Computed values

1. (111)-oriented Mg2PtHg surface [#225]: r2SCAN meta-GGA surface energy 0.87 J/m2
2. YSbO4 [P-1], (102) surface: r2SCAN meta-GGA surface energy 1.31 J/m2
3. LiSb4Se4S4 [#216]: G₀W₀@r²SCAN narrowing of the bands at the Fermi level by G0W0 from r2SCAN -1 %, occupied bandwidth by G0W0 from r2SCAN 6.12 eV, quasiparticle weight Z at the Fermi level by G0W0 from r2SCAN 0.67
4. AlHf4N5 [#156]: r2SCAN meta-GGA volume 11.5 Å³/atom
5. W7Te6S8 [P-6]: r²SCAN+rVV10 net magnetic moment 0.00 μB/atom
6. strontium pyroniobate [#36]: r2SCAN meta-GGA shear modulus 62 GPa, Young's modulus 155 GPa
7. InGaN2 [#33]: r2SCAN meta-GGA net magnetic moment 0.00 μB/atom
8. Pb4AsP3 [#147]: r²SCAN+rVV10 bulk modulus 27 GPa
9. V2CrMnSi [#160]: r2SCAN meta-GGA volume 12.4 Å³/atom
10. Sc2ZrRu3 [#164], gap: HSE06: r²SCAN, with independent particles thickness for an optical density of 3 at 193 nm 38 nm, film's refractive index n at 193 nm 1.06, film's extinction coefficient k at 193 nm 2.90
11. CdBi2 [Pa-3]: r²SCAN+rVV10 volume 30.9 Å³/atom
12. Al3CrZr24N32 [#221]: r2SCAN meta-GGA density 6.30 g/cm³, energy above competing phases 31 meV/atom, cohesive energy 6.85 eV/atom, states at Fermi level 0.14 per eV per atom